DFT results

With r2SCAN ΔSCF on r2SCAN+rVV10 geometries, we obtain for a surface Zn atom (bonded to 3 O; 1.5 Å below the adsorbate-free surface's top heavy atom) beside reacted AlMe2Cl (split into C2H6Al (on O) and Cl (on Zn)) on hydroxylated wurtzite ZnO(0001), with 5.6 bridging OH per nm² (coverage 0.92 per nm²) (remark: its lab check passed, but had no case like this; the slab has an unscreened polarization field; the slab's own field lowers the top's lines by roughly 0.2 eV against the substrate's; its calibration, in a metal, may not carry over; other products may be lower) a Zn 2p3/2 core ionization energy (relative to the vacuum level of the surface with no adsorbate, calibrated using one experimental peak) of 1024.84 eV.
Calculations on a surface Zn atom (bonded to 3 O, and to N of the adsorbate; 1.6 Å below the adsorbate-free surface's top heavy atom) beside reacted SiH3(NMe2) (split into C2H8NSi (on O and Zn) and H (on Ga)) on bare amorphous InGaZnO4 (coverage 0.86 per nm²) with r2SCAN ΔSCF on r2SCAN+rVV10 geometries (remark: its lab check passed, but had no case like this; one small patch, and a learned potential made the glass; its calibration, in a metal, may not carry over; other products may be lower) yield a Zn 2p3/2 core ionization energy (relative to the vacuum level of the surface with no adsorbate, calibrated using one experimental peak) of 1027.28 eV.